Calculations on arsenic on the gallium site neighboring gallium on the arsenic site in zinc-blende GaAs (charge -1, spin 1/2, about C3v symmetry, nucleus: As with 4 Ga at 2.45 to 2.46 Å, 3.93 Å from the atom with the most spin, mean of 6 alike) with HSE (remark: this charge is never the stable one; the isotropic part lacks core polarization; in a test radical the isotropic part was over 25% off the all-electron value) yield an isotropic ⁷⁵As hyperfine coupling a of 67.5 MHz and an axial ⁷⁵As hyperfine coupling b (A∥ = a + 2b) of 3.49 MHz.